Task: estimate the r²SCAN+rVV10 result for a Cl atom (bonded to Ti, and to Ti of the surface; accepting an H bond from O; one of 2 alike) of intact adsorbed TiCl4 on anatase TiO$_{2}$(001) hydroxylated to 4.7 terminal OH groups/nm² (adsorbed at an areal density of 0.78/nm²) (remark: the real surface's full reconstruction is left out; a bond of the surface opens).
Answer: bonded Cl–Ti distance 2.36 angstrom, distance from adsorbate Cl to the bonded surface Ti atom 2.62 angstrom, hydrogen-bond distance to the H of the donor O–H group 2.51 angstrom and z coordinate relative to the highest non-hydrogen atom of the slab without adsorbate 0.9 angstrom